Computed values

Formula & Symmetry & Functional & Result \\
\hline
rhombohedral SrGaO & R3̄m, No. 166 & r2SCAN & net spin moment 0.00 μB/atom \\
triclinic Cu₄In₃AlSe₈ & P1, No. 1 & r2SCAN & ρ 5.48 g cm⁻³; energy relative to competing phases 3 meV per atom; E_coh per atom 3.52 eV per atom \\
orthorhombic TaVI₆ & Fdd2, No. 43 & r2SCAN & ΔHf -0.63 eV per atom \\
La2BN3 & Cmcm & r2SCAN & net spin moment 0.00 μB/atom \\
monoclinic TlFeO₂ & P2₁, No. 4 & r2SCAN & K0 20 GPa \\
triclinic Cu₂PtSi & P1, No. 1 & r2SCAN & ρ 11.40 g cm⁻³; energy relative to competing phases 86 meV per atom; E_coh per atom 4.79 eV per atom; density of states at the Fermi energy 0.24 per eV per atom \\
trigonal InGa₃O₆ & P3̄m1, No. 164 & r2SCAN & net spin moment 0.00 μB/atom \\
trigonal WNF & P3, No. 143 & r2SCAN & ΔHf -1.27 eV per atom \\
Ta2MoO7 & C2/c & r2SCAN+U & calculated energy band gap 0.71 eV \\
orthorhombic RaOs₂O₆ & P2₁2₁2₁, No. 19 & r2SCAN & mean atomic volume 13.8 Å³ per atom \\
orthorhombic CoSn₄ & Ccce, No. 68 & r2SCAN & ρ 7.92 g cm⁻³; energy relative to competing phases 87 meV per atom; E_coh per atom 3.47 eV per atom; density of states at the Fermi energy 0.38 per eV per atom \\
monoclinic SrInO₂(NO₂) & P2₁/c, No. 14 & r2SCAN & mean atomic volume 13.9 Å³ per atom \\